Computed values

tetragonal Ni$_9$CuSn$_2$ in P4/mmm by r2SCAN with spin–orbit coupling -> anisotropy constant K 0.11 MJ/m³, magnetic anisotropy energy (MAE) 0.020 meV per magnetic atom, μ₀H_a 1.2 T, dimensionless magnetic hardness (κ) 1.58, upper bound on (BH)_max 11 kJ/m³
trigonal CaMn(PO$_4$)$_2$ in P$\bar{3}$ by r2SCAN with spin–orbit coupling -> anisotropy constant K 0.0024 MJ/m³, magnetic anisotropy energy (MAE) 0.0020 meV per magnetic atom
tetragonal Ti$_2$FeNiPt$_2$Al$_2$ in P$\bar{4}$m2 by r2SCAN with spin–orbit coupling -> anisotropy constant K -0.14 MJ/m³, magnetic anisotropy energy (MAE) -0.097 meV per magnetic atom
orthorhombic Cr$_5$Al in Cmmm by r2SCAN with spin–orbit coupling -> anisotropy constant K 0.0013 MJ/m³, magnetic anisotropy energy (MAE) 0.0001 meV per magnetic atom
tetragonal MnCo$_4$Al$_5$ in P4/mmm by r2SCAN with spin–orbit coupling -> anisotropy constant K -0.0079 MJ/m³, magnetic anisotropy energy (MAE) -0.0012 meV per magnetic atom
tetragonal ScCo$_4$P$_2$ in P4$_2$/mnm by r2SCAN with spin–orbit coupling -> anisotropy constant K -0.41 MJ/m³, magnetic anisotropy energy (MAE) -0.054 meV per magnetic atom
tetragonal NiRhPtAl in I$\bar{4}$m2 by r2SCAN with spin–orbit coupling -> anisotropy constant K 0.36 MJ/m³, magnetic anisotropy energy (MAE) 0.12 meV per magnetic atom, μ₀H_a 2.9 T, dimensionless magnetic hardness (κ) 2.13, upper bound on (BH)_max 20 kJ/m³
tetragonal Ru$_2$MnGe in P4/mmm by r2SCAN with spin–orbit coupling -> anisotropy constant K 0.44 MJ/m³, μ₀H_a 1.6 T
rhombohedral Co$_2$Pd$_3$ in R$\bar{3}$m by r2SCAN with spin–orbit coupling -> anisotropy constant K 0.14 MJ/m³, magnetic anisotropy energy (MAE) 0.029 meV per magnetic atom
hexagonal MnNi$_3$Ge$_2$ in P6$_3$/mmc by r2SCAN with spin–orbit coupling -> anisotropy constant K -0.45 MJ/m³, magnetic anisotropy energy (MAE) -0.21 meV per magnetic atom
orthorhombic BaCuCrS$_3$ in Cmcm by r2SCAN with spin–orbit coupling -> anisotropy constant K 0.014 MJ/m³, magnetic anisotropy energy (MAE) 0.010 meV per magnetic atom
tetragonal LaCoNiSi$_2$ in I$\bar{4}$m2 by r2SCAN with spin–orbit coupling -> anisotropy constant K -0.53 MJ/m³, magnetic anisotropy energy (MAE) -0.27 meV per magnetic atom